Crystal & Space group & Case & Method & Remark & Defect formation energy [eV] \\
\hline
ScZr4Ni5Sn5 & R3m & neutral Sn vacancy (site 3 of 5), 45-atom cell, from the pure elements & r2SCAN+rVV10 & - & 5.05 \\
Lu2Ir2O7 pyrochlore & - & neutral O-site vacancy (next to 2 Ir), 44-atom supercell, referenced to the pure elements & optPBE-vdW & doubtful: it includes the strain energy of another functional's geometry & 3.23 \\